Simulation summary

At the optB88-vdW//r2SCAN+rVV10 level, the reaction N-H* + MoO2Cl2 → N-MoO2Cl* + HCl at a full inhibitor layer of HCOOH (bound by HCOOH + NH2* → CHO2* + NH3; 4.3 per nm²) on amorphous Si<sub>3</sub>N<sub>4</sub>, surface groups: 4.3 NH<sub>2</sub>/nm² + 4.3 NH/nm² (cell footprint 1.16 nm²) (remark: not checked against measurements; its edge-sharing tetrahedra may be unusually reactive; one patch of a glass that a learned potential made; the separated products may be too high; the slab has a lower form) shows a ΔE, separated reactants → separated products of -0.08 eV.
At the r2SCAN+rVV10//rev-vdW-DF2 level, decomposition of adsorbed CCCCC to adsorbed CCCC and adsorbed atomic carbon on the Ir(211) surface (remark: not checked against measurements) shows a surface reaction energy ΔE, each adsorbate in its own cell of -0.68 eV.